Computed values

orthorhombic Rb2VCl5 in No. 42 | r2SCAN+U+rVV10 | me* (DOS): 22 m₀ | Nc at 300 K: 2.6e+21 per cm³ | energy distance to the next-lowest conduction band with the same spin orientation: 0.42 eV | hole effective mass: 11 m₀ | mdh*: 8.1 m₀ | effective DOS Nv (T = 300 K): 5.8e+20 per cm³
monoclinic ZnFeGe2O6 in No. 15 | r2SCAN+U | me* (DOS): 0.33 m₀ | Nc at 300 K: 4.8e+18 per cm³ | energy distance to the next-lowest conduction band with the same spin orientation: 1.78 eV | hole effective mass: 14 m₀ | mdh*: 12 m₀ | effective DOS Nv (T = 300 K): 1e+21 per cm³
monoclinic Li2Cu2NpS4 in No. 12 | r²SCAN | me* (DOS): 2.8 m₀ | Nc at 300 K: 1.2e+20 per cm³ | energy distance to the next-lowest conduction band with the same spin orientation: 0.07 eV | hole effective mass: 1.3 m₀ | mdh*: 2.4 m₀ | effective DOS Nv (T = 300 K): 9.3e+19 per cm³
Rb2TlBi in P21/m | r2SCAN+rVV10 | me* (DOS): 0.42 m₀ | Nc at 300 K: 6.8e+18 per cm³ | energy separation to the next conduction band: 0.28 eV | hole effective mass: 1.1 m₀ | mdh*: 3.0 m₀ | effective DOS Nv (T = 300 K): 1.3e+20 per cm³